formula; system; theory; remark; result
clean CoSi₂(111) with the surface stacking sequence Si/Co/Si; "surface Co atom (bonded to H and 7 Si; 0.6 Å below the adsorbate-free surface's top heavy atom) beside reacted SiH3(NiPr2) (split into C6H16NSi (on Co and Si) and H (on Co and Si)), coverage 0.91 × 10¹⁴ cm⁻²"; r²SCAN+rVV10; other products may be lower; "Co-H bond distance 1.60 Å; shortest Co–Si bond length 2.22 Å; longest Co–Si bond length 2.37 Å"
pristine cobalt (0001) substrate; "surface Co atom (bonded to H and 9 Co, and to C of the adsorbate; 0.1 Å above the adsorbate-free surface's top heavy atom) beside reacted Pt(MeCp)Me3 (split into C7H10Pt (on Co) and 2 × CH3 (on Co)), coverage 1.19 × 10¹⁴ cm⁻²"; r²SCAN+rVV10; other products may be lower; "Co-H bond distance 1.84 Å; minimum Co–Co bond length 2.41 Å; d_max(Co–Co) 2.51 Å; interatomic distance of the Co-C bond (substrate to adsorbate) 2.23 Å"